Crystal  Space group  Case  Method  N(E) within ~0.2 eV of E_F [states/eV per atom]
orthorhombic Ag2AsS3(010) slab  Imm2, No. 44  22.8-Å-thick slab  hybrid DFT (HSE06)  0.109